Calculations on a neutral Al interstitial in tetragonal aluminium arsenide in #119 (under -1% of biaxial strain in the (001) plane, 32-atom cell) with DFT-PBEsol yield a largest host-atom relaxation distance of 0.203 Å.
Calculations on monoclinic Cd4Hg2SeSTe4 in #5 with DFT-r2SCAN yield a conduction-band effective mass of 0.05 mₑ.
With DFT-PBE, we obtain for a (1 1 0) slab of orthorhombic SrAg2 in #74 (10.1 Å film) a calculated band-gap energy of 0.00 eV.
With DFT-HSE06, we obtain for TaVW2O11 in R3m a calculated band-gap energy of 2.47 eV.